First-principles data

| Compound | System | Theory | Remark | Result |
|---|---|---|---|---|
| amorphous phase of In-Ga-Zn-O with 4:1:1 cation stoichiometry | O atom (bonded to 4 In; 3.00 Å from the defect) at interstitial H (charge -1; as H on metal; nearest metals In at 1.8 Å, In at 3.1 Å, In at 3.4 Å, In at 3.5 Å and In at 3.5 Å) | LAK on r²SCAN geometries | such values missed their lab check; a learned potential made the glass; usually not the lowest form at this charge | ¹⁷O quadrupolar coupling constant C_Q 1.42 MHz |
| gallium zinc oxide (amorphous, 1 Ga per 2 Zn) | O atom (bonded to 1 Ga and 2 Zn; 3.08 Å from the defect) at interstitial H (charge -1; as a hydroxyl; nearest metals Ga at 2.5 Å, Zn at 2.6 Å, Ga at 2.7 Å, Zn at 2.7 Å and Zn at 2.7 Å) | LAK on r²SCAN geometries | such values missed their lab check; a learned potential made the glass; metals trap two of the electrons, and in HSE06 such forms are almost never as stable as charge +1 | ¹⁷O quadrupolar coupling constant C_Q 2.41 MHz |
| amorphous In-Zn oxide (In:Zn = 1:2) | O atom (bonded to 1 In and 2 Zn; 2.90 Å from the defect) at an O vacancy with one H 2.6 Å away (charge -1; as H on metal; the missing O was bonded to 2 In and 1 Zn; the metals nearest to the vacant site are Zn at 1.7 Å, In at 1.7 Å, In at 1.9 Å, In at 3.2 Å and Zn at 3.7 Å) | LAK on r²SCAN geometries | such values missed their lab check; a learned potential made the glass; metals trap two of the electrons, and in HSE06 such forms are almost never as stable as charge +1 | ¹⁷O quadrupolar coupling constant C_Q 2.93 MHz |
| amorphous phase of In-Ga-Zn-O with 3:1:1 cation stoichiometry | O atom (bonded to 4 In; 3.97 Å from the defect) at an O vacancy (charge +2; the missing O was bonded to 4 In; nearest metals In at 2.2 Å, In at 2.4 Å, In at 2.5 Å, In at 2.8 Å and Zn at 3.3 Å) | r2SCAN meta-GGA | such values missed their lab check; a learned potential made the glass; includes a lasting rearrangement of the glass | ¹⁷O quadrupolar coupling constant C_Q -1.95 MHz; quadrupolar asymmetry 0.65 |